DFT results

formula, space group, method, remark, formation energy [eV/atom]
tetragonal BaMgCuAs2, "I-4m2, no. 119", hybrid DFT (HSE06), doubtful: it includes the strain energy of another functional's geometry, -0.78
NiAs-type ScTe, "P63/mmc, no. 194", hybrid DFT (HSE06), doubtful: it includes the strain energy of another functional's geometry, -1.33
tetragonal Hg4ZnS5, "I-4m2, no. 119", DFT (r2SCAN), doubtful: it includes the strain energy of another functional's geometry, -0.33
orthorhombic LaSeO, "Cmce, no. 64", vdW-DF2, doubtful: it includes the strain energy of another functional's geometry, -2.74
orthorhombic YWO4, "Cmmm, no. 65", hybrid DFT (HSE06), doubtful: it includes the strain energy of another functional's geometry, -2.61
tetragonal Ca4Cu8SiGeAs6, "I-42m, no. 121", DFT (PBEsol), -, -0.52
tetragonal Ta2AuAl, "I4/mmm, no. 139", DFT (LDA), doubtful: it includes the strain energy of another functional's geometry, -0.26
tetragonal WPt5Zn4, "P4/mmm, no. 123", hybrid DFT (HSE06), doubtful: it includes the strain energy of another functional's geometry, -0.62
orthorhombic Li5Sc3, "Cmmm, no. 65", DFT (LDA), -, 0.23
tetragonal Hf3Ru2Ni, "P4/mmm, no. 123", DFT (PBEsol), -, -0.62
monoclinic BaScCuSe3, "P21/m, no. 11", PET-MAD-S 1.6 (machine-learned potential), -, -1.73
tetragonal Rh4PtGa5, "P4/mmm, no. 123", GAM, doubtful: it includes the strain energy of another functional's geometry, -0.93
orthorhombic Ag2AlF5, "Immm, no. 71", PET-MAD-S 1.6 (machine-learned potential), -, -2.56
Zn2SeTe, I-42d, SOGGA, doubtful: it includes the strain energy of another functional's geometry, -0.46
HfPd2In, P4/mmm, OFR2, doubtful: it includes the strain energy of another functional's geometry, -0.65
triclinic As9Se4S2, "P-1, no. 2", MACE-MPA-0 (machine-learned potential), doubtful: it includes the strain energy of another functional's geometry, -0.02
La3MnInS7, P63, hybrid DFT (HSE06), not the ground state, -1.88
monoclinic Sc3Au2Al4, "C2/m, no. 12", hybrid DFT (HSE06), doubtful: it includes the strain energy of another functional's geometry, -0.70
monoclinic Sn6Te3Se2, "C2/m, no. 12", DFT (r2SCAN), -, -0.17
Zr3US4Se4, Pm, DFT (PBEsol), -, -1.38
tetragonal SrMgZnGe2, "I-4m2, no. 119", AM05, doubtful: it includes the strain energy of another functional's geometry, -0.42
monoclinic Mn2CoBi3S6, "C2/m, no. 12", PET-OMat-S (machine-learned potential), -, -0.39
tetragonal ZrCuGe, "I4/mmm, no. 139", DFT (LDA), doubtful: it includes the strain energy of another functional's geometry, -0.66
rhombohedral KLi2As, "R-3m, no. 166", PET-OMat-S (machine-learned potential), -, -0.59
monoclinic VCo2Ni3, "Cm, no. 8", DFT (r2SCAN), doubtful, -0.07
trigonal AlB3P2As2, "P3m1, no. 156", OFR2, doubtful: it includes the strain energy of another functional's geometry, -0.13
Co3Ni3In2, Fmmm, DFT (LDA), doubtful: it includes the strain energy of another functional's geometry, 0.08
monoclinic Hg4Mg6S2TeSe7, "Pm, no. 6", DFT (PBEsol), -, -0.79
Ba3SiS2O3, R3m, DFT (r2SCAN), -, -2.63
rhombohedral Sr3SnGe2F18, "R32, no. 155", GAM, -, -3.12
monoclinic BaSrInGaO5, "Cm, no. 8", DFT (PBEsol), -, -2.33
MgCd3S2Se2, R3m, r2SCAN+D3(BJ)-ATM, doubtful: it includes the strain energy of another functional's geometry, -0.98